Simulation summary

When an O atom (neighbours In at 2.07 Å (which has 4 O), Zn at 2.21 Å (5 O), In at 2.27 Å (5 O), In at 2.30 Å (4 O); 2.76 Å from the defect) at an O vacancy (charge +1; the missing O was bonded to 1 In, 1 Ga and 1 Zn; nearest metals In at 2.3 Å, Zn at 2.3 Å, Ga at 2.6 Å, Zn at 3.2 Å and Zn at 3.4 Å) in amorphous InGaZnO4 of low density (5.53 g/cm³) is calculated with r2SCAN meta-GGA (remark: not checked against measurements; a learned potential made the glass; it may ionize in a larger cell), the one-third of the trace of the ¹⁷O hyperfine tensor is -96.0 MHz, the smallest-magnitude principal component of the oxygen-17 hyperfine interaction is -83.0 MHz, the ¹⁷O HFC tensor principal value of intermediate magnitude is -83.0 MHz and the largest-magnitude principal component of the oxygen-17 hyperfine interaction is -121 MHz.
When an O atom (neighbours Zn at 2.06 Å (which has 4 O), In at 2.09 Å (6 O), In at 2.22 Å (5 O), In at 2.29 Å (7 O); 3.32 Å from the defect) at an O vacancy (charge +1; the missing O was bonded to 1 In and 2 Zn; nearest metals In at 2.0 Å, Zn at 2.1 Å, Zn at 2.2 Å, In at 3.3 Å and Ga at 3.5 Å) in a-InGaZnO (In:Ga:Zn = 3:1:2) is calculated with HSE06 on r2SCAN geometries (remark: not checked against measurements; a learned potential made the glass; this form is never the stable one in HSE06), the one-third of the trace of the ¹⁷O hyperfine tensor is -29.6 MHz, the smallest-magnitude principal component of the oxygen-17 hyperfine interaction is -21.6 MHz, the ¹⁷O HFC tensor principal value of intermediate magnitude is -21.8 MHz and the largest-magnitude principal component of the oxygen-17 hyperfine interaction is -45.2 MHz.
When an O atom (neighbours Ga at 1.85 Å (which has 3 O), Ga at 1.87 Å (4 O), Ga at 1.99 Å (5 O); 3.48 Å from the defect) at an O vacancy (charge +1; the missing O was bonded to 2 Ga and 1 Zn; nearest metals Ga at 1.8 Å, Zn at 2.4 Å, Ga at 3.0 Å, Ga at 3.1 Å and Ga at 3.2 Å) in amorphous gallium zinc oxide with an atomic Ga:Zn ratio of 2:1 is calculated with r2SCAN meta-GGA (remark: not checked against measurements; a learned potential made the glass; this form is never the stable one in HSE06), the one-third of the trace of the ¹⁷O hyperfine tensor is -57.1 MHz, the smallest-magnitude principal component of the oxygen-17 hyperfine interaction is -46.9 MHz, the ¹⁷O HFC tensor principal value of intermediate magnitude is -47.2 MHz and the largest-magnitude principal component of the oxygen-17 hyperfine interaction is -77.2 MHz.
When an O atom (neighbours Ga at 1.86 Å (which has 3 O), Ga at 1.89 Å (4 O), Zn at 2.02 Å (4 O); 3.23 Å from the defect) at an O vacancy holding one H (charge 0; as H on metal; the missing O was bonded to 2 Ga and 1 Zn; nearest metals Zn at 1.8 Å, Ga at 1.9 Å, Ga at 2.1 Å, Zn at 3.4 Å and Ga at 3.5 Å) in amorphous gallium zinc oxide with an atomic Ga:Zn ratio of 1:1 is calculated with LAK on r2SCAN geometries (remark: not checked against measurements; a learned potential made the glass; this form is never the stable one in HSE06), the one-third of the trace of the ¹⁷O hyperfine tensor is -50.6 MHz, the smallest-magnitude principal component of the oxygen-17 hyperfine interaction is -41.3 MHz, the ¹⁷O HFC tensor principal value of intermediate magnitude is -41.5 MHz and the largest-magnitude principal component of the oxygen-17 hyperfine interaction is -68.9 MHz.
We ran HSE06 on r2SCAN geometries on an O atom (neighbours Ga at 1.83 Å (which has 5 O), In at 2.08 Å (5 O), In at 2.35 Å (5 O); 3.04 Å from the defect) at an O vacancy (charge +1; the missing O was bonded to 1 In and 2 Ga; nearest metals In at 1.7 Å, Ga at 2.0 Å, Ga at 2.0 Å, Ga at 3.6 Å and Ga at 3.8 Å) in a-InGaZnO (In:Ga:Zn = 1:2:1) (remark: not checked against measurements; a learned potential made the glass; this form is never the stable one in HSE06) and found that its one-third of the trace of the ¹⁷O hyperfine tensor is -64.2 MHz, its smallest-magnitude principal component of the oxygen-17 hyperfine interaction is -56.6 MHz, its ¹⁷O HFC tensor principal value of intermediate magnitude is -56.8 MHz and its largest-magnitude principal component of the oxygen-17 hyperfine interaction is -79.1 MHz.
We ran r2SCAN meta-GGA on an O atom (neighbours In at 2.12 Å (which has 5 O), In at 2.13 Å (5 O), In at 2.28 Å (5 O), In at 2.45 Å (5 O); 2.85 Å from the defect) at an O vacancy (charge +1; the missing O was bonded to 2 In, 1 Ga and 1 Zn; nearest metals In at 2.1 Å, Zn at 2.3 Å, In at 2.6 Å, In at 3.2 Å and Ga at 3.2 Å) in a-InGaZnO (In:Ga:Zn = 5:1:3) (remark: not checked against measurements; a learned potential made the glass; it may ionize in a larger cell; this form is never the stable one in HSE06) and found that its one-third of the trace of the ¹⁷O hyperfine tensor is -61.3 MHz, its smallest-magnitude principal component of the oxygen-17 hyperfine interaction is -55.1 MHz, its ¹⁷O HFC tensor principal value of intermediate magnitude is -55.2 MHz and its largest-magnitude principal component of the oxygen-17 hyperfine interaction is -73.6 MHz.
When an O atom (neighbours Zn at 1.94 Å (which has 3 O), Zn at 1.95 Å (4 O), In at 2.07 Å (6 O), Zn at 2.17 Å (5 O); 3.28 Å from the defect) at an O vacancy (charge +1; the missing O was bonded to 4 Zn; nearest metals Zn at 1.8 Å, Zn at 1.9 Å, Zn at 2.0 Å, Zn at 3.0 Å and Zn at 3.3 Å) in a-InGaZnO (In:Ga:Zn = 1:1:4) is calculated with LAK on r2SCAN geometries (remark: not checked against measurements; a learned potential made the glass; it may ionize in a larger cell; this form is never the stable one in HSE06), the one-third of the trace of the ¹⁷O hyperfine tensor is -51.3 MHz, the smallest-magnitude principal component of the oxygen-17 hyperfine interaction is -45.1 MHz, the ¹⁷O HFC tensor principal value of intermediate magnitude is -45.5 MHz and the largest-magnitude principal component of the oxygen-17 hyperfine interaction is -63.3 MHz.
When an O atom (neighbours Zn at 1.96 Å (which has 4 O), Zn at 2.00 Å (5 O), In at 2.19 Å (6 O), In at 2.31 Å (6 O); H at 2.23 Å; 2.23 Å from the defect) at interstitial H (charge 0; as H on metal; nearest metals Zn at 1.7 Å, In at 2.1 Å, In at 2.5 Å, Zn at 2.9 Å and Zn at 3.0 Å) in amorphous indium zinc oxide with an atomic In:Zn ratio of 1:2 is calculated with HSE06 on r2SCAN geometries (remark: a learned potential made the glass; the structure isn't a minimum in HSE06; this form is never the stable one in HSE06), the one-third of the trace of the ¹⁷O hyperfine tensor is -43.0 MHz, the smallest-magnitude principal component of the oxygen-17 hyperfine interaction is -14.0 MHz, the ¹⁷O HFC tensor principal value of intermediate magnitude is -14.0 MHz and the largest-magnitude principal component of the oxygen-17 hyperfine interaction is -102 MHz.
When an O atom (neighbours Ga at 1.87 Å (which has 4 O), In at 2.06 Å (5 O), In at 2.18 Å (4 O); 2.77 Å from the defect) at an O vacancy (charge +1; the missing O was bonded to 3 In and 1 Zn; nearest metals In at 2.0 Å, Zn at 2.0 Å, In at 2.4 Å, In at 2.8 Å and Zn at 3.7 Å) in a-InGaZnO (In:Ga:Zn = 1:1:2) is calculated with r2SCAN meta-GGA (remark: not checked against measurements; a learned potential made the glass; this form is never the stable one in HSE06), the one-third of the trace of the ¹⁷O hyperfine tensor is -105 MHz, the smallest-magnitude principal component of the oxygen-17 hyperfine interaction is -93.0 MHz, the ¹⁷O HFC tensor principal value of intermediate magnitude is -93.0 MHz and the largest-magnitude principal component of the oxygen-17 hyperfine interaction is -129 MHz.
We ran HSE06 on r2SCAN geometries on an O atom (neighbours Zn at 1.90 Å (which has 3 O), Zn at 1.96 Å (4 O), Zn at 2.07 Å (4 O), In at 2.23 Å (6 O); 2.18 Å from the defect) at an O vacancy (charge +1; the missing O was bonded to 1 In and 3 Zn; nearest metals Zn at 1.9 Å, Zn at 2.0 Å, Zn at 2.1 Å, In at 2.2 Å and Zn at 3.1 Å) in amorphous indium zinc oxide with an atomic In:Zn ratio of 1:3 (remark: not checked against measurements; a learned potential made the glass; it may ionize in a larger cell; this form is never the stable one in HSE06) and found that its one-third of the trace of the ¹⁷O hyperfine tensor is -43.8 MHz, its smallest-magnitude principal component of the oxygen-17 hyperfine interaction is -33.4 MHz, its ¹⁷O HFC tensor principal value of intermediate magnitude is -34.1 MHz and its largest-magnitude principal component of the oxygen-17 hyperfine interaction is -64.0 MHz.
When an O atom (neighbours Ga at 1.88 Å (which has 4 O), Ga at 1.98 Å (5 O), Ga at 2.10 Å (5 O), Ga at 2.23 Å (6 O); H at 2.25 Å; 2.25 Å from the defect) at interstitial H (charge 0; as H on metal; nearest metals Ga at 2.1 Å, Ga at 2.2 Å, Ga at 2.9 Å, Ga at 2.9 Å and In at 3.1 Å) in amorphous In-Ga oxide (In:Ga = 1:5) is calculated with LAK on r2SCAN geometries (remark: a learned potential made the glass; the structure isn't a minimum in HSE06; this form is never the stable one in HSE06), the one-third of the trace of the ¹⁷O hyperfine tensor is -34.0 MHz, the smallest-magnitude principal component of the oxygen-17 hyperfine interaction is -19.8 MHz, the ¹⁷O HFC tensor principal value of intermediate magnitude is -20.2 MHz and the largest-magnitude principal component of the oxygen-17 hyperfine interaction is -62.0 MHz.
When an O atom (neighbours In at 2.07 Å (which has 4 O), Zn at 2.10 Å (5 O), In at 2.12 Å (5 O), In at 2.16 Å (5 O); 2.83 Å from the defect) with the most spin in its sphere at an O vacancy (charge +1; the missing O was bonded to 3 In; nearest metals In at 2.2 Å, In at 2.2 Å, In at 2.4 Å, Zn at 3.2 Å and Zn at 3.4 Å) in amorphous indium zinc oxide with an atomic In:Zn ratio of 1:1 is calculated with LAK on r2SCAN geometries (remark: not checked against measurements; a learned potential made the glass; it may ionize in a larger cell; this form is never the stable one in HSE06), the one-third of the trace of the ¹⁷O hyperfine tensor is -88.0 MHz, the smallest-magnitude principal component of the oxygen-17 hyperfine interaction is -73.0 MHz, the ¹⁷O HFC tensor principal value of intermediate magnitude is -73.0 MHz and the largest-magnitude principal component of the oxygen-17 hyperfine interaction is -119 MHz.
We ran HSE06 on r2SCAN geometries on an O atom (neighbours Ga at 1.82 Å (which has 4 O), Zn at 1.95 Å (3 O), Zn at 1.99 Å (4 O); 2.47 Å from the defect) at an O vacancy (charge +1; the missing O was bonded to 1 Ga and 3 Zn; nearest metals Zn at 1.4 Å, Zn at 2.1 Å, Zn at 2.2 Å, Ga at 2.3 Å and Zn at 3.4 Å) in amorphous gallium zinc oxide with an atomic Ga:Zn ratio of 1:5 (remark: not checked against measurements; a learned potential made the glass; this form is never the stable one in HSE06) and found that its one-third of the trace of the ¹⁷O hyperfine tensor is -29.2 MHz, its smallest-magnitude principal component of the oxygen-17 hyperfine interaction is -21.5 MHz, its ¹⁷O HFC tensor principal value of intermediate magnitude is -21.9 MHz and its largest-magnitude principal component of the oxygen-17 hyperfine interaction is -44.1 MHz.
We ran LAK on r2SCAN geometries on an O atom (neighbours Ga at 1.82 Å (which has 4 O), Ga at 1.90 Å (3 O), Ga at 1.95 Å (5 O); 3.29 Å from the defect) at an O vacancy holding one H (charge 0; as H on metal; the missing O was bonded to 2 Ga and 1 Zn; nearest metals Ga at 1.9 Å, Ga at 2.0 Å, Zn at 2.3 Å, Ga at 3.2 Å and Ga at 3.3 Å) in amorphous gallium zinc oxide with an atomic Ga:Zn ratio of 5:1 (remark: not checked against measurements; a learned potential made the glass; it may ionize in a larger cell; this form is never the stable one in HSE06) and found that its one-third of the trace of the ¹⁷O hyperfine tensor is -56.7 MHz, its smallest-magnitude principal component of the oxygen-17 hyperfine interaction is -47.6 MHz, its ¹⁷O HFC tensor principal value of intermediate magnitude is -47.8 MHz and its largest-magnitude principal component of the oxygen-17 hyperfine interaction is -74.8 MHz.
We ran LAK on r2SCAN geometries on an O atom (neighbours Ga at 1.82 Å (which has 3 O), In at 2.15 Å (5 O), In at 2.24 Å (6 O), In at 2.37 Å (6 O); 4.18 Å from the defect) at an O vacancy holding one H (charge 0; as H on metal; the missing O was bonded to 3 In and 1 Ga; nearest metals In at 2.1 Å, In at 2.4 Å, Ga at 2.6 Å, In at 3.0 Å and In at 3.0 Å) in a-InGaZnO (In:Ga:Zn = 4:1:1) (remark: not checked against measurements; a learned potential made the glass; this form is never the stable one in HSE06) and found that its one-third of the trace of the ¹⁷O hyperfine tensor is -31.6 MHz, its smallest-magnitude principal component of the oxygen-17 hyperfine interaction is -20.9 MHz, its ¹⁷O HFC tensor principal value of intermediate magnitude is -21.3 MHz and its largest-magnitude principal component of the oxygen-17 hyperfine interaction is -52.6 MHz.
We ran LAK on r2SCAN geometries on an O atom (neighbours Ga at 1.85 Å (which has 4 O), Ga at 1.97 Å (5 O), Ga at 1.99 Å (5 O); 1.47 Å from the defect) at an O vacancy (charge +1; the missing O was bonded to 3 Ga; nearest metals Ga at 1.7 Å, Ga at 2.1 Å, Ga at 2.4 Å, Ga at 3.2 Å and Ga at 3.4 Å) in amorphous Ga2O3 (remark: not checked against measurements; a learned potential made the glass; this form is never the stable one in HSE06) and found that its one-third of the trace of the ¹⁷O hyperfine tensor is -110 MHz, its smallest-magnitude principal component of the oxygen-17 hyperfine interaction is -97.0 MHz, its ¹⁷O HFC tensor principal value of intermediate magnitude is -98.0 MHz and its largest-magnitude principal component of the oxygen-17 hyperfine interaction is -137 MHz.
When an O atom (neighbours Ga at 1.80 Å (which has 3 O), Zn at 1.95 Å (5 O), Zn at 1.99 Å (4 O); 2.61 Å from the defect) at an O vacancy holding one H (charge 0; as H on metal; the missing O was bonded to 1 In and 3 Ga; nearest metals Ga at 1.7 Å, In at 2.2 Å, Ga at 2.3 Å, Ga at 2.4 Å and Ga at 3.0 Å) in a-InGaZnO (In:Ga:Zn = 1:3:2) is calculated with LAK on r2SCAN geometries (remark: not checked against measurements; a learned potential made the glass; this form is never the stable one in HSE06), the one-third of the trace of the ¹⁷O hyperfine tensor is -14.6 MHz, the smallest-magnitude principal component of the oxygen-17 hyperfine interaction is -5.8 MHz, the ¹⁷O HFC tensor principal value of intermediate magnitude is -6.0 MHz and the largest-magnitude principal component of the oxygen-17 hyperfine interaction is -31.9 MHz.
When an O atom (neighbours Ga at 1.86 Å (which has 3 O), Zn at 2.01 Å (5 O), Zn at 2.05 Å (4 O), Zn at 2.20 Å (4 O); 1.71 Å from the defect) at an O vacancy holding one H (charge 0; as H on metal; the missing O was bonded to 1 Ga and 3 Zn; nearest metals Zn at 1.5 Å, Ga at 2.1 Å, Zn at 2.6 Å, Zn at 3.1 Å and Ga at 3.2 Å) in a-InGaZnO (In:Ga:Zn = 1:3:6) is calculated with LAK on r2SCAN geometries (remark: not checked against measurements; a learned potential made the glass; this form is never the stable one in HSE06), the one-third of the trace of the ¹⁷O hyperfine tensor is -37.0 MHz, the smallest-magnitude principal component of the oxygen-17 hyperfine interaction is -21.2 MHz, the ¹⁷O HFC tensor principal value of intermediate magnitude is -21.6 MHz and the largest-magnitude principal component of the oxygen-17 hyperfine interaction is -68.2 MHz.
When an O atom (neighbours Ga at 1.86 Å (which has 4 O), Ga at 1.86 Å (4 O), In at 2.11 Å (4 O); 3.76 Å from the defect) at an O vacancy holding one H (charge 0; as H on metal; the missing O was bonded to 3 In and 1 Zn; nearest metals In at 2.0 Å, In at 2.1 Å, Zn at 2.4 Å, Zn at 3.2 Å and Zn at 3.2 Å) in a-InGaZnO (In:Ga:Zn = 2:1:3) is calculated with HSE06 on r2SCAN geometries (remark: not checked against measurements; a learned potential made the glass; it may ionize in a larger cell; this form is never the stable one in HSE06), the one-third of the trace of the ¹⁷O hyperfine tensor is -83.0 MHz, the smallest-magnitude principal component of the oxygen-17 hyperfine interaction is -73.0 MHz, the ¹⁷O HFC tensor principal value of intermediate magnitude is -73.0 MHz and the largest-magnitude principal component of the oxygen-17 hyperfine interaction is -102 MHz.
When an O atom (neighbours Ga at 1.81 Å (which has 3 O), Ga at 1.86 Å (4 O), Zn at 2.18 Å (5 O); 3.13 Å from the defect) at an O vacancy holding one H (charge 0; as H on metal; the missing O was bonded to 2 Ga and 1 Zn; nearest metals Zn at 1.6 Å, Ga at 1.8 Å, Zn at 3.0 Å, Ga at 3.0 Å and Zn at 3.4 Å) in amorphous gallium zinc oxide with an atomic Ga:Zn ratio of 1:2 is calculated with r2SCAN meta-GGA (remark: not checked against measurements; a learned potential made the glass; this form is never the stable one in HSE06), the one-third of the trace of the ¹⁷O hyperfine tensor is -20.4 MHz, the smallest-magnitude principal component of the oxygen-17 hyperfine interaction is -6.7 MHz, the ¹⁷O HFC tensor principal value of intermediate magnitude is -7.0 MHz and the largest-magnitude principal component of the oxygen-17 hyperfine interaction is -47.6 MHz.
We ran r2SCAN meta-GGA on an O atom (neighbours Zn at 1.95 Å (which has 5 O), In at 2.09 Å (4 O), In at 2.21 Å (6 O); 2.86 Å from the defect) at an O vacancy (charge +1; the missing O was bonded to 3 In and 1 Zn; nearest metals In at 2.2 Å, In at 2.2 Å, Zn at 2.7 Å, In at 2.8 Å and Zn at 3.7 Å) in a-InGaZnO (In:Ga:Zn = 10:1:1) (remark: not checked against measurements; a learned potential made the glass; this form is never the stable one in HSE06) and found that its one-third of the trace of the ¹⁷O hyperfine tensor is -70.0 MHz, its smallest-magnitude principal component of the oxygen-17 hyperfine interaction is -50.0 MHz, its ¹⁷O HFC tensor principal value of intermediate magnitude is -52.0 MHz and its largest-magnitude principal component of the oxygen-17 hyperfine interaction is -108 MHz.
When an O atom (neighbours Ga at 1.94 Å (which has 4 O), Ga at 2.04 Å (5 O), In at 2.05 Å (3 O); 3.24 Å from the defect) at an O vacancy holding one H (charge 0; as H on metal; the missing O was bonded to 3 Ga; nearest metals Ga at 1.8 Å, In at 2.0 Å, Ga at 2.7 Å, Ga at 3.3 Å and Ga at 3.4 Å) in amorphous In-Ga oxide (In:Ga = 1:1) is calculated with HSE06 on r2SCAN geometries (remark: not checked against measurements; a learned potential made the glass; this form is never the stable one in HSE06), the one-third of the trace of the ¹⁷O hyperfine tensor is -18.3 MHz, the smallest-magnitude principal component of the oxygen-17 hyperfine interaction is -8.1 MHz, the ¹⁷O HFC tensor principal value of intermediate magnitude is -8.6 MHz and the largest-magnitude principal component of the oxygen-17 hyperfine interaction is -38.2 MHz.
When an O atom (neighbours In at 2.01 Å (which has 4 O), In at 2.13 Å (6 O), In at 2.23 Å (6 O); 2.6 Å from the defect) at an O vacancy (charge +1; the missing O was bonded to 4 In; nearest metals In at 2.2 Å, In at 2.3 Å, In at 2.3 Å, In at 2.4 Å and In at 3.6 Å) in amorphous indium gallium oxide with an atomic In:Ga ratio of 3:1 is calculated with LAK on r2SCAN geometries (remark: not checked against measurements; a learned potential made the glass; it may ionize in a larger cell; this form is never the stable one in HSE06), the one-third of the trace of the ¹⁷O hyperfine tensor is -42.2 MHz, the smallest-magnitude principal component of the oxygen-17 hyperfine interaction is -34.3 MHz, the ¹⁷O HFC tensor principal value of intermediate magnitude is -34.8 MHz and the largest-magnitude principal component of the oxygen-17 hyperfine interaction is -57.4 MHz.
When an O atom (neighbours Ga at 1.94 Å (which has 5 O), Zn at 1.99 Å (4 O), Zn at 2.11 Å (5 O), In at 2.13 Å (4 O); 3.24 Å from the defect) at an O vacancy (charge +1; the missing O was bonded to 3 In; nearest metals In at 1.9 Å, In at 2.1 Å, In at 2.7 Å, Zn at 3.2 Å and In at 3.6 Å) in a-InGaZnO (In:Ga:Zn = 3:1:1) is calculated with r2SCAN meta-GGA (remark: not checked against measurements; a learned potential made the glass; this form is never the stable one in HSE06), the one-third of the trace of the ¹⁷O hyperfine tensor is -25.8 MHz, the smallest-magnitude principal component of the oxygen-17 hyperfine interaction is -11.5 MHz, the ¹⁷O HFC tensor principal value of intermediate magnitude is -11.6 MHz and the largest-magnitude principal component of the oxygen-17 hyperfine interaction is -54.4 MHz.